[r2SCAN meta-GGA] Lu3TaO7 (Pnma): Lu 5d orbital occupancy per atom = 1.1, centroid of the occupied Lu 5d PDOS (E_VBM = 0) = -2.76 eV, Lu 4f orbital occupancy per atom = 14, centroid of the occupied Lu 4f PDOS (E_VBM = 0) = -2.00 eV, Ta 5d orbital occupancy per atom = 2.3, centroid of the occupied Ta 5d PDOS (E_VBM = 0) = -4.40 eV
[r2SCAN+rVV10] C₁₆H₁₂NiO₁₂ (P-1): O 2p orbital occupancy per atom = 4.7, centroid of the occupied O 2p PDOS (E_VBM = 0) = -4.47 eV
[r2SCAN meta-GGA] ordered Sr₀.₅Ca₀.₅Si (Amm2): Si 3p orbital occupancy per atom = 3.6, Si 3p-band center vs. EF (occupied states) = -2.69 eV
[r2SCAN+rVV10] Hf(SeO4)2 (P-3m1): Hf 5d orbital occupancy per atom = 1.7, centroid of the occupied Hf 5d PDOS (E_VBM = 0) = -3.88 eV, Se 4p orbital occupancy per atom = 1.4, centroid of the occupied Se 4p PDOS (E_VBM = 0) = -5.45 eV, O 2p orbital occupancy per atom = 4.9, centroid of the occupied O 2p PDOS (E_VBM = 0) = -2.20 eV